amorphous indium gallium zinc oxide with an atomic ratio of In:Ga:Zn = 2:1:2, H that isn't a hydroxyl's at an O vacancy holding one H (charge 0; with one electron trapped on metals) | HSE06 on r2SCAN geometries (remark: not checked against measurements; a learned potential made the glass; such forms are almost never the stable ones; some sites may ionize in a larger cell; some sites have a separate and much higher structure than the next lower charge's) | ⟨a_iso(¹H)⟩ over 12 sites 45 MHz | lowest isotropic hyperfine constant of ¹H across 12 sites -2.0 MHz | A_iso(¹H) (maximum of 12 sites) 101 MHz | 1σ dispersion in the isotropic part of the ¹H hyperfine tensor over 12 sites 36 MHz
free-standing (001) slab of polar orthorhombic (Pca21) Hf0.5Zr0.5O2 with 6 cation layers, polar axis c, Hf and Zr in alternate planes, 1×2 cell, with 2 × (OH⁻ added on the positive face and H⁺ added on the negative face), doped with 1 N for O and 1 F for O per 53 Å² cell, dopants in the outermost cation layer at the polarization's positive face | one-shot HSE06 on r2SCAN+rVV10 orbitals and geometries (remark: not checked against measurements; includes a lasting rearrangement of the host; sensitive to the arrangement of H; the k-mesh can miss a band edge) | ionization energy (IE) of the surface toward which the polarization points 7.10 eV | IE of the P⁻ face 6.66 eV | χ (P⁺ surface) 1.80 eV | electron affinity (EA) on the face with negative polarisation charge 1.37 eV | computed energy band gap (counting any surface states) 5.30 eV
one additional H atom incorporated in an amorphous W2C matrix, single cell, lowest-energy site, W neighbors at 1.88, 1.93 and 2.00 Å, no ZPE | PBEsol on rescaled r2SCAN geometries (remark: not checked against measurements; a learned potential made the glass) | solution energy Es per dissolved atom at the energetically preferred site, from H2 gas -0.18 eV
clean TiN(100), F atom (in F5W; bonded to W) of the adsorbed product of the step WF6 → WF5* + F*, 0.86 nm⁻² coverage | r2SCAN ΔSCF on r2SCAN+rVV10 geometries (remark: not checked against measurements; the program warned about the relaxation's electronic state; the product may have lower forms) | F 1s BE shift (after adding the work function of the surface without adsorbates, reference: F attached to W in WF6 vapor) -6.68 eV | F 1s BE shift, initial-state part (adsorbate-free surface WF added, reference: F bonded to W in gas-phase WF6) -4.09 eV | F 1s BE shift due to final-state effects, referenced to F bound to W in WF6 vapor (WF of the adsorbate-free surface added to the BE) -2.59 eV
carbon at a Σ19 [1-10](116) symmetrical tilt grain boundary in body-centered cubic tungsten, interstitial solute, N/A = 3.23 nm⁻² | PBEsol + spin-orbit coupling + Landauer transport (remark: the same calculation in r2SCAN missed its lab check on pure metals' clean boundaries; the functionals differ widely on the added resistance; may not be converged) | change in specific resistance relative to the clean grain boundary -0.020 fΩ m² | areal resistance 1.40 fΩ m² | mean electron reflectance 53.2 % | Landauer conductance per unit area 0.3797 ×10¹⁵ S/m²
orthorhombic dinickel silicide (Ni2Si) [Pnma], titanium on the nickel site, lowest-energy inequivalent site, rich limits bounded by the elemental phases or spontaneous vacancy formation, competing compounds not considered | optB86b-vdW on r2SCAN geometries (remark: not checked against measurements) | solution energy of Ti under Ni-rich conditions, relative to bulk Ti 0.20 eV | solution energy of Ti under Si-rich conditions, relative to bulk Ti -0.60 eV
MgZnO2 [Pmc21], Au on Mg's site, an ordered alloy | DFT-HSE06 | PL FWHM (300 K, hole capture, initial charge -1) 0.55 eV
vapor-phase oxidative addition (OA) step CoH(PF3)3 + CH4 → CoH2(CH3)(PF3)3 | transition-state theory with Eckart tunneling on PBE0-D3(BJ)//ωB97X-D3(BJ) (remark: the same calculation in ωB97M-V missed its lab check on rates; may be far slower at low pressure) | base-10 logarithm of the limiting high-pressure rate constant k∞ in cm³ molecule⁻¹ s⁻¹ at 100 °C -18.9 | base-10 logarithm of the limiting high-pressure rate constant k∞ in cm³ molecule⁻¹ s⁻¹ at 200 °C -17.7 | base-10 logarithm of the limiting high-pressure rate constant k∞ in cm³ molecule⁻¹ s⁻¹ at 300 °C -16.9 | base-10 logarithm of the limiting high-pressure rate constant k∞ in cm³ molecule⁻¹ s⁻¹ at 400 °C -16.4
H-terminated Ge(110) surface, one H atop each top Ge atom, after Br substitution of 6.6 H nm⁻², removal of one surface atom as GeBr(g), A = 1.36 nm² per surface cell | RPBE//r2SCAN+rVV10 (remark: not checked against measurements; an upper bound) | removal energy at the easiest site found, with any ligands taken from the surface 2.21 eV
gaseous Ca(C13H22N)2 (C13H22N has SMILES Cc1c(C)c(CCN(C)C)[c-](C)c1C), from the crystal with space group R-3c, 6 formula units per primitive cell, hypothetical packing copied from the Ba analogue | rev-vdW-DF2 | dipole moment μ 4.63 D | average Ca–C bond length 2.707 angstrom | average Ca–N bond length 2.734 angstrom
gaseous CuH2, name: copper dihydride | binary-encounter-Bethe (BEB) theory on G0W0 levels//ωB97X-D3(BJ) (remark: not checked against measurements) | electron-impact total ionization cross section (TICS) at 70 eV 4.14 Å² | electron-impact total ionization cross section (TICS) at 100 eV 4.35 Å² | electron-impact total ionization cross section (TICS) at 200 eV 4.11 Å² | electron-impact total ionization cross section (TICS) at 500 eV 2.94 Å² | electron-impact total ionization cross section (TICS) at 1000 eV 1.97 Å²
metal–ferroelectric–metal stack (P4mm PbZr0.5Ti0.5O3 (001) film, TiC (001) electrodes, short-circuited), 16 cation planes thick, ending in (Zr,Ti)O2 below and PbO above, ordered alloy, rock-salt TiC strained to fit the film, abrupt single-domain model, polarized toward the top interface, planes counted from the interface that the polarization points away from | r2SCAN+rVV10 (remark: not checked against measurements; the electrode is strained by up to 7.7%) | layer-resolved out-of-plane cation–anion polar shift (cation layer 13) 0.32 angstrom | layer-resolved out-of-plane cation–anion polar shift (cation layer 14) 0.39 angstrom | layer-resolved out-of-plane cation–anion polar shift (cation layer 15) 0.31 angstrom | layer-resolved out-of-plane cation–anion polar shift (cation layer 16) 0.34 angstrom
HfO2 [Pca21], Si on Hf's site next to Si on Hf's site, charge +1, spin 1/2, about C1 symmetry | DD-PBE0 on HSE06 geometries (remark: a lower, rearranged state exists; the electron may be partly the host's own) | sum of Hf atomic spin populations -0.01 electrons | sum of O atomic spin populations 1.03 electrons | sum of Si atomic spin populations -0.02 electrons
amorphous In-Ga mixed oxide with a molar In-to-Ga ratio of 1:1, O atom (bonded to 1 In and 2 Ga; 3.37 Å from the defect) at an O vacancy holding one H (charge -1; as H on metal; the missing O was bonded to 2 In and 1 Ga; nearest metals Ga at 1.9 Å, In at 2.3 Å, In at 2.5 Å, In at 3.6 Å and Ga at 3.7 Å) | HSE06 on r2SCAN geometries (remark: such values missed their lab check; a learned potential made the glass; it may ionize in a larger cell; metals trap two of the electrons, and in HSE06 such forms are almost never as stable as charge +1) | oxygen-17 quadrupolar coupling C_Q 5.33 MHz
unmodified aluminum (111), ordered monolayer of the carboxylic acid C3H6O2 (R-COOH → RCOO* + ½ H2, R = ethyl), 2-molecule cell, 4.15 molecules/nm² | rev-vdW-DF2 (remark: this kind of calculation missed its lab check) | adlayer thickness from the outermost atom of the uncoated surface to that of the adsorbates, disregarding hydrogen 4.4 angstrom
amorphous In-Zn oxide (In:Zn = 1:3), O atom (bonded to 1 In and 3 Zn; to 1 In and 2 Zn without the defect; 3.43 Å from the defect) at an O vacancy holding one H (charge -1; as H on metal; the missing O was bonded to 1 In and 3 Zn; nearest metals Zn at 1.9 Å, Zn at 2.0 Å, Zn at 2.1 Å, In at 2.2 Å and Zn at 3.1 Å) | DFT-r2SCAN (remark: not checked against measurements; a learned potential made the glass; it may ionize in a larger cell; metals trap two of the electrons, and in HSE06 such forms are almost never as stable as charge +1; without the cell's charged background, about 0.2 eV higher per unit of positive charge; with the core hole its sign may differ) | initial-state O 1s core-level shift (CLS) from the mean O binding energy in the defect-free film -0.43 eV | O 1s BE shift (initial state only, same atom, defective minus pristine) 0.10 eV
praseodymium-doped Hf0.5Zr0.5O2 in the polar Pca2_1 phase, Pr on 6.25% of cation sites with compensating V_O on 1.56% of O sites, σ = 0, single SQS configuration, Hf15Zr15Pr2O63 | DFT-PBEsol | tr(ε^S)/3 (static, relative) 24.9 | clamped static relative permittivity along a (long axis) 21.7 | ε22^S (static) 26.6 | static dielectric tensor component ε33 at fixed strain, with 3 along the polar axis c 26.4
LiF(100), ligand transfer F* + CH3COCl → Cl* + CH3COF, which hands Cl to a top Li atom (originally bonded to 5 F), 1.18 nm² cell | RPBE//r2SCAN+rVV10 (remark: r2SCAN+rVV10 missed its lab check on barriers; a lower path may exist; the saddle may be that of another motion) | barrier height measured from the adsorbed state 1.05 eV | transition-state energy vs. reactants at infinite separation 1.28 eV | activation energy of the reverse reaction, measured from the adsorbed products 0.94 eV | maximum energy climb along the path through desorption, from any state to a later one 1.28 eV
Ga vacancy near the GaN(1-100)/SiO2 interface, depth 3.4 Å in GaN from interface 2, 4 N nearest neighbours | DFT-HSE06 (remark: one site in one model; this method missed its lab check) | thermodynamic charge-state transition energy (0/-1) from the valence band top of GaN 1.52 eV | trap depth below the GaN conduction band edge, 0/-1 transition 1.69 eV | E(0/-1) − EV, with EV of amorphous SiO2 2.79 eV | thermodynamic transition level (0/-1), energy below the conduction band minimum of amorphous SiO2 4.68 eV | thermodynamic charge-state transition energy (-1/-2) from the valence band top of GaN 1.90 eV | trap depth below the GaN conduction band edge, -1/-2 transition 1.31 eV
Si2Cl6/Pt(111), clean surface, 0.94 intact molecules per nm² | r2SCAN+rVV10 (remark: this method missed its lab check; at best metastable, as a reacted form is lower in r2SCAN+rVV10) | energy of adsorption, negative when adsorption is favorable -0.92 eV
Si–Si bond oxidation in SiH2(SiH3)-SiH3 (Si cluster model) by aqueous HO2⁻, multistep oxidation in 1 M etchant with 4 extra explicit solvent waters | ωB97M-V/C-PCM//B3LYP-D4 (remark: this method missed its lab check) | relative Gibbs energy of the pre-reactive complex (25 °C, separated reactants as zero) 21.6 kJ/mol | G_rel of the 1st TS (forming Si–O bond, 25 °C, zero at separated reactants) 27.2 kJ/mol | Gibbs free energy of the intermediate (bond intact) relative to the separated reactants at 25 °C 13.2 kJ/mol | TS2 free energy relative to the sum of the isolated reactants (Si-O forms as Si-Si and O-O break with H transfer, T = 25 °C) 48.3 kJ/mol | G_rel of the product complex (25 °C, reference: infinitely separated reactants) -499.0 kJ/mol
amorphous In-Zn mixed oxide with a molar In-to-Zn ratio of 1:1, O atom (of a hydroxyl; neighbours Zn at 2.06 Å (which has 5 O), Zn at 2.14 Å (6 O), In at 2.18 Å (6 O); H at 0.972 Å; 0.97 Å from the defect) at interstitial H (charge +1; as a hydroxyl; nearest metals Zn at 2.5 Å, Zn at 2.5 Å, Zn at 2.5 Å, In at 2.7 Å and In at 2.8 Å), 1 eV broadening applied, energy calibrant: measured ZnO peak | r2SCAN with half a core hole (remark: not checked against measurements; a learned potential made the glass; includes a lasting rearrangement of the glass) | cross section at the 1st of 2 maxima in the O K-edge NEXAFS spectrum 1.22 Mb | peak absorption cross section at the oxygen K edge (2nd peak out of 2) 1.10 Mb
model 2 of an amorphous SiO2 film on amorphous InGaZnO4, Si atom (bonded to 3 O at 1.58 Å and 1 H at 1.61 Å; bonded to the added H; 5.1 Å into the amorphous SiO2 from the interface) at an O vacancy with added H (charge +1; 5.7 Å into the amorphous SiO2 from the interface) in a stack | PBEsol ΔSCF on HSE06 geometries (remark: atoms' shifts narrowly missed their lab check; one small model of the interface; a final state kept from drawing electrons into an empty level; the frozen core made Si's shifts 12% too large in test molecules) | Si 2p binding energy shift with respect to the same atom without the defect 1.35 eV | Si 2p initial-state shift referenced to the same atom without the defect 1.68 eV | Si 2p chemical shift due to final-state effects, relative to the same atom in the defect-free system -0.33 eV
amorphous In-Ga mixed oxide with a molar In-to-Ga ratio of 2:1, O atom (neighbours Ga at 1.80 Å (which has 4 O), In at 2.05 Å (6 O), In at 2.11 Å (6 O)), no defects, quench no. 1, restructured to lower energy, spectral broadening 1 eV, energy calibration based on the experimental peak position of ZnO | r2SCAN with half a core hole (remark: such values missed their lab check; a learned potential made the glass) | O K-edge absorption onset at a cross section of 0.25 Mb 531.70 eV | O K-edge absorption centroid position in the 528–548 eV window 539.06 eV | O K-edge XAS peak position (1st of 2 peaks) 534.3 eV | O K-edge XAS peak position (peak 2 of 2) 540.3 eV
NiSi [Pnma], C migration by the interstitial mechanism, in the fastest direction, along [100], under 1 bar each of CH4 and H2, as if the solution stayed dilute and no compound formed | r2SCAN + harmonic transition-state theory (remark: not checked against measurements; one hop wasn't confirmed by a DFT saddle, so a barrier may be higher; reaching this path from the most stable site may cost more) | base-10 logarithm of the permeability in atoms per meter per second at 100 °C -40.8 | base-10 logarithm of the permeability in atoms per meter per second at 400 °C -10.2 | base-10 logarithm of the permeability in atoms per meter per second at 800 °C 4.2
gaseous PtF4, name: platinum tetrafluoride | G0W0@ωB97X-D3(BJ)//ωB97X-D3(BJ) (remark: not checked against measurements) | binding energy of occupied level 13 counted down from the HOMO, degenerate levels counted once 17.0 eV | binding energy of occupied level 14 counted down from the HOMO, degenerate levels counted once 17.1 eV | binding energy of occupied level 15 counted down from the HOMO, degenerate levels counted once 17.4 eV | binding energy of occupied level 16 counted down from the HOMO, degenerate levels counted once 18.2 eV | binding energy of occupied level 17 counted down from the HOMO, degenerate levels counted once 18.5 eV | binding energy of occupied level 18 counted down from the HOMO, degenerate levels counted once 18.8 eV
the aqueous cleavage of the Al-O bond of AlF2(H2O)-OAl(OH)2(H2O) (a cluster model of Al2O3) by H2O2 (keeping its O-O bond), 3 further explicit waters, etchant at 1 mol/L, a path on which the metal first binds the new group | ωB97M-V/SMD//B3LYP-D4 (remark: this method missed its lab check; includes the metal's uptake of water; the metal may hold too few waters; forms with a further bridge, which can be much lower, were left out) | Eel(product complex) − Eel(separated reactants) -75.8 kJ/mol
HCl-induced splitting of YF2(H2O)-OY(OH)2(H2O) (Y2O3 model cluster) at its Y–O bond under aqueous conditions, +3 explicit H2O, 1 M etchant in already associated form, alternative to the lowest route found, entering ligand binds the metal first | PBE0-D3(BJ)/SMD//B3LYP-D4 (remark: this method missed its lab check; the metal has fewer neighbors than in many solids, so may react far more easily than its film; the metal may hold too few waters; ωB97M-V's barriers on metals are below measured ones; forms with a further bridge, which can be much lower, were left out) | activation free energy at 25 °C (largest rise from the reactants or any earlier minimum) 39.6 kJ/mol
reaction ScCp2Cl* → ScCp2* + Cl* on Al/Sc-terminated Al3Sc(111) precovered with 10.3 Sc per nm², lateral cell area: 2.03 nm² | harmonic transition-state theory on r2SCAN+rVV10//rev-vdW-DF2 (remark: the same calculation in rev-vdW-DF2 missed its lab check on clean surfaces' barriers; may include the slab's own magnetism; the program warned about an electronic state; may be too fast, as any rise to the separated fragments isn't counted) | log10 of the reactive sticking probability at 300 °C 0.0
beta-silicon nitride, selenium on the nitrogen site, charge -2, spin 1/2, on the N site with 3 Si at a mean 1.74 Å, about C1 symmetry, nucleus: Si with 3 N at 1.78 to 1.81 Å and 1 Se at 2.33 Å, with the most spin | r2SCAN on HSE06 geometries (remark: this charge is never the stable one) | spin density integrated over the atom's Voronoi cell 0.351 electrons
OH-terminated m-ZrO2(001) (7.5 bridging OH nm⁻²), surface O atom (bonded to 2 Zr, and to Ta of the adsorbate; level with the adsorbate-free surface's top heavy atom; one of 2 alike) beside the adsorbed product of the step O-H* + Ta(NMe2)5 → O-Ta(NMe2)4* + HNMe2, 0.93 nm⁻² coverage | r2SCAN+rVV10 (remark: the product may have lower forms) | minimum O–Zr bond length 2.19 angstrom | largest bond length d(O–Zr) 2.22 angstrom | r(O_surf–Ta_ads) 2.01 angstrom
hydrogen loss from adsorbed (CH3)3CNH2 ((CH3)3CNH2* → CH3C(CH2)(CH3)NH2* + H*) on the Rh(111) slab carrying 1.9 preadsorbed C5H4Me groups per nm², lateral cell area: 1.57 nm² | optB88-vdW//rev-vdW-DF2 (remark: the same calculation in rev-vdW-DF2 missed its lab check on clean surfaces' barriers; any barrier to entering the layer is left out) | transition-state energy referenced to the vapor-phase reactant -0.43 eV